{"formula": "rhombohedral AsCl6Li2Tl", "sg": "R-3", "xc": "DFT-r2SCAN", "hole effective mass (harmonic mean over directions) [m_0]": 0.765}